Compound, Space group, Method, Result
AlBAs₂, R3m, PET-OMAD-S (machine-learned potential), K_0 85 GPa
SnSiO3, R-3, HSE06@PBE, computed min. direct gap 3.891 eV